First-principles data

Compound & Case & Method & Remark & Result \\
\hline
Ni_i in amorphous AlN & averaged over the lowest-energy site in each cell & r2SCAN+rVV10 on r2SCAN geometries & not checked against measurements; a learned potential made the glass & double donor level (+2/+1) above E_v 0.37 eV; donor level (+1/0) above E_v 1.13 eV \\
Mg-doped antipolar orthorhombic Pbca ZrO2 with 6.25% Mg on the cation sites and 3.12% charge-compensating O vacancies on the O sites & 0% biaxial strain relative to the polar phase's (111) plane, lowest-energy orientation for this phase, one Zr30Mg2O62 SQS cell & HSE06 on r2SCAN+rVV10 geometries & not checked against measurements & calculated bandgap (counting any defect levels) 5.24 eV \\